Calculated properties

BaS4Sn3(111) [Pm, no. 6]
functional: r2SCAN+rVV10
E_surf: 0.46 J m-2

F7ScSr2(130) [P21/c, no. 14]
functional: r2SCAN
E_surf: 0.53 J m-2

CaBeO2 [P3121], (11-21) surface
functional: r2SCAN
E_surf: 1.43 J m-2

rutile-type iridium dioxide(210)
functional: r2SCAN
E_surf: 2.12 J m-2

BaH8Mg2Rh(100) [P42/mmc, no. 131]
functional: r2SCAN
E_surf: 0.59 J m-2

GaLa3O6(221) [Cmc21, no. 36]
functional: r2SCAN
E_surf: 0.97 J m-2

Cu5Pd3(111) [Cmmm, no. 65]
functional: r2SCAN
remark: perhaps lowered by a distortion
E_surf: 1.68 J m-2

AlCu4Y(100) [Cmmm, no. 65]
functional: r2SCAN
E_surf: 1.62 J m-2

Pt2Si3(10-11) [P63/mmc, no. 194]
functional: PBEsol
E_surf: 1.35 J m-2

BiInTe2 [R-3m], (21-34) surface
functional: r2SCAN+rVV10
E_surf: 0.42 J m-2

O6Ta2Ti(110) [P42/mnm, no. 136]
functional: r2SCAN
E_surf: 0.84 J m-2

trifluorochlorosilane(11-1) [P21, no. 4]
functional: r2SCAN+rVV10
E_surf: 0.11 J m-2